## Tl2Ca3Br8 (C2/m)
r²SCAN+rVV10 results
nearest neighbours (Ca–Br): 2.85 Å
nearest neighbours (Tl–Br): 3.23 Å